First-principles data

Crystal	Space group	Case	Method	Remark	Result
otherwise H-passivated Si(001)-(2×1) surface	-	band of the antisymmetric deformation of SiH3 bonded to Si (2 modes per cell) at the reacting site after the step Si2H6(g) → SiH3* + SiH3* (at the two atoms of one dimer (bare Si and bare C)), 2.4 nm² surface cell	rev-vdW-DF2	not checked against measurements; the product may have lower forms	absolute IR intensity A per cell (E-field perpendicular to the surface) 7.7 km/mol
tetragonal MoSi$_{2}$	I4/mmm	Si self-interstitial	r2SCAN	not checked against measurements; may not be converged with the cell's size	effective E$_{f}$ of the defect in stoichiometric material at 300 °C 5.07 eV
rhombohedral BaTiO$_{3}$	-	As-for-O substitution	r2SCAN	-	r$_{min}$(As–O), charge state q = +7 1.71 Å; displacement of As from the lattice site in charge state +7 1.17 Å
hydroxylated monoclinic HfO2(001), with 7.6 bridging OH per nm²	-	F atom (bonded to Xe, and to Hf of the surface) of intact adsorbed XeF2, coverage 0.95 per nm²	r2SCAN on r2SCAN+rVV10 geometries	at best metastable, as a reacted form is lower	initial-state Bader charge of F (no core hole) -0.66 e
AlH2(Me-amd) adsorbed on Al-terminated Ni2Al3(10-11)	-	Me-amd: N,N'-dimethylacetamidinate	detailed balance with unit sticking on optB88-vdW//rev-vdW-DF2	the same calculation in rev-vdW-DF2 missed its lab check on binding energies	log10 of the thermal desorption rate constant k$_{des}$ in s⁻¹ at 200 °C -10.4; log10 of the thermal desorption rate constant k$_{des}$ in s⁻¹ at 300 °C -4.9; log10 of the thermal desorption rate constant k$_{des}$ in s⁻¹ at 400 °C -1.0
amorphous In-Ga oxide (In:Ga = 1:5)	-	In atom (bonded to 6 O; 2.81 Å from the defect) at interstitial H (charge -1; as H on metal; nearest metals Ga at 1.7 Å, In at 1.8 Å, Ga at 2.3 Å, In at 2.8 Å and Ga at 3.6 Å)	r2SCAN	not checked against measurements; a learned potential made the glass; usually not the lowest form at this charge; without the cell's charged background, about 0.2 eV higher per unit of positive charge; with the core hole its sign may differ	initial-state contribution to the In 1s binding energy shift from the average over In atoms in the defect-free film 0.25 eV; In 1s binding energy shift without final-state effects, relative to the same atom in the absence of the defect -0.01 eV
HfZrO$_{4}$	Pc	defect pair of an Al-for-Zr substitution and a F-for-O substitution, alloy with ordered site occupancies, energetically preferred defect structure taken separately for each charge	r2SCAN	not checked against measurements	relaxation volume at charge -2, Fermi level at the top of the valence band 2.5 Å³; relaxation volume (charge state -2, electron reservoir at the CBM) -1.7 Å³; ∂E^f/∂ε$_{biax}$, (001) plane, tensile ε > 0, q = -2, E$_{F}$ = VBM 2 meV/%; strain coefficient of the formation energy for uniaxial stress along [100], tension positive, charge state q = -2, E$_{F}$ = VBM 17 meV/%
amorphous oxide of Ga and Zn in the atomic ratio 5:1	-	O atom (bonded to 2 Ga at 1.83 to 1.84 Å), quenched structure 3, no defects	HSE06 on r2SCAN geometries	such values missed their lab check; a learned potential made the glass	¹⁷O QCC (C_Q) 4.46 MHz
iron at the coincidence-lattice interface between the (111) face of Cu and the (0001) face of Ru	-	minimum-energy site, one solute / 0.72 nm², 13:12 surface supercell match, θ = 16.1°, Ru strains -2.7% and -2.7%	r2SCAN	an idealized interface, with no sites tried inside the Ru	closest Fe-Cu separation at the solute atom 2.49 Å; closest Fe-Ru separation at the solute atom 2.58 Å; Bader charge of solute Fe 0.45 e; magnetic moment of the Fe solute (Hirshfeld) 2.97 Bohr magnetons; Voronoi volume of the Fe solute 12.1 Å³
gas-phase dissociative electron attachment e⁻ + PH(NEt2)2 → P(NEt2)2 + H⁻	-	-	r2SCAN-D4//ωB97X-D3(BJ)	not checked against measurements	0 K thermochemical threshold energy 2.33 eV
clean Au(100) surface after uptake of 8.9 S atoms/nm²	-	removal of one surface atom as Au(g), 1.34 nm² supercell	rev-vdW-DF2//r2SCAN+rVV10	not checked against measurements; a rebuilt layer, which a real surface needn't reach; an upper bound	ΔE$_{rem}$ (minimum over sites found, any ligands supplied by the surface) 3.10 eV
OH-terminated α-cristobalite SiO$_{2}$(101), 4.9 single SiOH/nm²	-	reaction O-Co(iPr-amd)* + H2O → O-Co(OH)* + HiPr-amd (co-reactant's ligand exchange; following O-H* + Co(iPr-amd)2 → O-Co(iPr-amd)* + HiPr-amd; the grafted Co is bonded to one O and one OH of the surface; iPr-amd = N,N'-diisopropylacetamidinato), 1.63 nm² supercell	HSE06-D3(BJ)//r2SCAN+rVV10	not checked against measurements; the reference surface isn't in its lowest form; the reference surface relaxed to a lower form	adsorption energy before reaction (negative if bound) -0.79 eV; reaction energy from separated reactants to separated products 1.04 eV; E(separated products, best site found) − E(separated reactants) 0.63 eV; pre-desorption reaction energy, from separated reactants to adsorbed products -0.81 eV; energy of desorption of the gaseous product 1.85 eV
the transition state for diffusion of S into the Si/Ti-terminated TiSi(210) surface	-	axes b < c < a, 1.0 S atoms/nm², between its most stable site on the surface and that up to 2.15 Å deep	rev-vdW-DF2	the saddle leads to a state with a displaced host atom	vibrational wavenumber of S in the frozen host (lower of two modes normal to the path) 334 cm-1; higher frequency of the two S modes orthogonal to the reaction coordinate in a rigid host 444 cm-1
neutral complex [Ru(C$_{2}$H$_{5}$O$_{7}$P$_{2}$)(OH)(H$_{2}$O)$_{2}$] in water	-	octahedral, triplet, ligand bound by 1 alcohol O and 2 phosphoryl O, protonated at phosphoryl O ×2; ligand, in any protonation state: 1-hydroxyethane-1,1-diphosphonate	ωB97M-V/SMD//B3LYP-D4 with 12 explicit outer waters	-	combined IAO charge of all outer-sphere H2O molecules 0.28 e
O-doped 4H-SiC (P6₃mc, 1.56% of C sites substituted, 7.6×10²⁰ cm⁻³)	-	neutral dopant in a periodic supercell, quasi-cubic site with 4 Si neighbors, undoped r2SCAN lattice parameters, C$_{s}$ site symmetry, without SOC	r2SCAN	not checked against measurements; another form is close in energy, and other methods may prefer it	computed mean energy of the in-gap impurity band above the valence band maximum 1.03 eV; computed minimum energy E$_{min}$ of the impurity-derived gap states (vs. VBM) 0.86 eV; computed upper edge of the dopant-induced band in the gap with respect to the valence-band maximum 1.11 eV; occupied fraction of the impurity-derived gap states 100 %; degree of localisation on O of the impurity band in the gap 18 %; contribution of the atoms neighboring O to the in-gap impurity band 37 %
amorphous oxide of In and Zn in the atomic ratio 1:1	-	O atom (bonded to 2 In and 2 Zn; 3.76 Å from the defect) at an O vacancy (charge +2; the missing O was bonded to 1 In and 2 Zn; nearest metals Zn at 2.0 Å, Zn at 2.1 Å, In at 2.2 Å, Zn at 3.4 Å and Zn at 3.6 Å)	HSE06 on r2SCAN geometries	such values missed their lab check; a learned potential made the glass	¹⁷O QCC (C_Q) 2.55 MHz
solid Mn(C14H23)2 (C14H23 has SMILES CC(C)c1cc(C(C)C)c(C(C)C)[cH-]1)	-	molecular crystal, space group P-1, 1 formula unit per primitive cell	PBE0-D4//rev-vdW-DF2	the same calculation in rev-vdW-DF2 missed its lab check on differences between like compounds	ΔH$_{sub}$(298 K) 114.2 kJ/mol
the reaction Ta(CH3)3Cl2* → Ta(CH3)3Cl* + Cl* on Al-terminated Al3Ta(110) precovered with 3.6 CH3CH(CH2)CH3 per nm²	-	1.4 nm² cell	harmonic transition-state theory on RPBE//rev-vdW-DF2	the barrier may be too high, as the path starts above the reactants' lowest state; the saddle has no imaginary mode on a rigid slab; the layer rearranges into a higher form than its reference, and a lower one may exist; may be too fast, as any rise to the separated fragments isn't counted	log10(s$_{r}$) at 300 °C, with s$_{r}$ the reactive sticking coefficient without blocking by the layer -22.4
rhombohedral LaAlO$_{3}$	-	defect pair of a N-for-O substitution and a vacancy on the O sublattice, lowest formation energy configuration for each q	r2SCAN	rough, as the host's stress is far from linear; not checked against measurements	pressure derivative of the (0/-1) level position above the valence-band maximum 1 meV/GPa; pressure coefficient of E$_{C}$ − ε(0/-1) -7 meV/GPa
amorphous oxide of Ga and Zn in the atomic ratio 1:1	-	O atom (neighbours Ga at 1.81 Å (which has 5 O), Ga at 1.84 Å (4 O), Zn at 2.06 Å (4 O)), quenched structure 3, no defects	HSE06 ΔSCF on r2SCAN geometries	not checked against measurements; a learned potential made the glass	ΔBE(O 1s) relative to the O mean in the defect-free film -0.51 eV
diamond(111) that is otherwise H-covered	-	reaction SiH3* → SiH2* + H* (decomposition of an adsorbed fragment; the group's H moves to a surface C atom that is two bonds from its site) at two neighbouring top atoms (C-SiH3 and bare C), cell area 0.88 nm²	r2SCAN+rVV10	its k-points omit Γ, so the gap may be too wide	vacuum-referenced highest occupied level of the unreacted slab -4.31 eV; pre-reaction slab LUMO (vs. vacuum) -2.05 eV
Cd-doped layered hexagonal ZnO (8.33% of cation sites, layers held flat)	-	pinned to the wurtzite polymorph's (0001) surface mesh, biaxial in-plane strain of -2%, cation disorder from a single Zn$_{44}$Cd$_{4}$O$_{48}$ SQS	LDA	the same calculation in HSE06 missed its lab check	computed band-gap energy (counting any defect levels) 0.68 eV
4H-SiC	-	defect pair of a P-for-Si substitution and a Sc-for-Si substitution, 4H polytype, charge +1, spin 1/2, on the quasi-cubic site of Si and the quasi-cubic site of Si, about C1 symmetry, nucleus: Sc with 5 C at 2.09 to 2.93 Å, part of the defect, 2.15 Å from the atom with the most spin	DD-PBE0 on HSE06 geometries	-	spin-up minus spin-down electron count in the atom's Voronoi cell 0.103 electrons
clean W(110) surface after uptake of 1.2 N atoms/nm²	-	0.85 nm² supercell	r2SCAN+rVV10	this method missed its lab check on level shifts	surface work function 5.01 eV; work function change relative to the unmodified surface 0.07 eV